According to r2SCAN with HSE06 band edges, the point defect Ba_Ca in orthorhombic CaBa3Si2 [Ibam] (in the growth limit that most favours this defect) has a charge-state +1 formation energy (EF at the VB maximum) of 0.78 eV and a charge-state 0 formation energy (EF at the VB maximum) of 0.38 eV.

According to r2SCAN with HSE06 band edges, the point defect O_P in monoclinic Be2Si2AsP3 [C2] (2b position, fractional coordinates 0, 0.23, 0.5, optimal growth conditions for forming the defect) has a charge-state +1 formation energy (EF at the VB maximum) of 2.20 eV, a charge-state 0 formation energy (EF at the VB maximum) of 3.31 eV and a charge-state -1 formation energy (EF at the VB maximum) of 4.68 eV.

At the r2SCAN with HSE06 band edges level, the point defect Zr_Y in orthorhombic AgYSe2 [P212121] (in the growth limit that most favours this defect) shows a charge-state +1 formation energy (EF at the VB maximum) of -0.08 eV, a charge-state 0 formation energy (EF at the VB maximum) of 1.29 eV and a charge-state -1 formation energy (EF at the VB maximum) of 3.20 eV.

At the r2SCAN with HSE06 band edges level, Cr on Ga's site in GaAlO3 [R32] (in the growth that favours it most) (remark: further charges may be stable) shows a charge-state +2 formation energy (EF at the VB maximum) of -2.88 eV, a charge-state +1 formation energy (EF at the VB maximum) of -1.88 eV, a charge-state 0 formation energy (EF at the VB maximum) of -0.03 eV and a charge-state -1 formation energy (EF at the VB maximum) of 5.96 eV.

At the r2SCAN with HSE06 band edges level, the point defect V_Ge in trigonal SrGeTeO6 [P312] (in the growth limit that most favours this defect) shows a charge-state -4 formation energy (EF at the VB maximum) of 20.67 eV.

At the r2SCAN with HSE06 band edges level, Te vacancy in SrSnTeO6 [P312] (in the growth that favours it most) shows a charge-state -3 formation energy (EF at the VB maximum) of 19.64 eV, a charge-state -4 formation energy (EF at the VB maximum) of 24.34 eV, a charge-state -5 formation energy (EF at the VB maximum) of 29.27 eV and a charge-state -6 formation energy (EF at the VB maximum) of 34.41 eV.

According to r2SCAN+rVV10 with HSE06 band edges, the point defect V_Te in monoclinic CdHg2Te3 [Cc] (4a site, fractional coordinates 0.37, 0.42, 0.12, growth limit where the defect forms most readily) (remark: further charges may be stable) has a charge-state +2 formation energy (EF at the VB maximum) of 0.70 eV and a charge-state 0 formation energy (EF at the VB maximum) of 1.28 eV.

At the r2SCAN+rVV10 with HSE06 band edges level, the point defect N_Te in rhombohedral ScSb3Te6 [R-3m] (9e (0.5, 0, 0), under optimal growth conditions for forming this defect) shows a charge-state +1 formation energy (EF at the VB maximum) of 3.67 eV, a charge-state 0 formation energy (EF at the VB maximum) of 3.21 eV and a charge-state -1 formation energy (EF at the VB maximum) of 3.21 eV.

At the r2SCAN with HSE06 band edges level, C on O's site in AlGeO3 [P-31m] (in the growth that favours it most) shows a charge-state -2 formation energy (EF at the VB maximum) of 12.70 eV.

At the r2SCAN with HSE06 band edges level, the point defect V_Se in cubic Zn7CdSe8 [F-43m] (16e (0.87, 0.87, 0.87), under optimal growth conditions for forming this defect) (remark: further charges may be stable) shows a charge-state +2 formation energy (EF at the VB maximum) of -0.46 eV, a charge-state +1 formation energy (EF at the VB maximum) of 0.86 eV and a charge-state 0 formation energy (EF at the VB maximum) of 1.55 eV.

At the r2SCAN with HSE06 band edges level, the point defect V_Cu in orthorhombic Hf2CuLaN4 [Cmcm] (in equilibrium with the competing phases the host would decompose into) shows a charge-state 0 formation energy (EF at the VB maximum) of 0.74 eV and a charge-state -1 formation energy (EF at the VB maximum) of 0.74 eV.

At the r2SCAN with HSE06 band edges level, the point defect F_O in cubic AgK2Sb3O9 [Pn-3] (Wyckoff position 12f (0.61, 0.25, 0.25), at the chemical potential limit most favorable to the defect) (remark: further charges may be stable) shows a charge-state +1 formation energy (EF at the VB maximum) of -1.22 eV and a charge-state -1 formation energy (EF at the VB maximum) of 4.29 eV.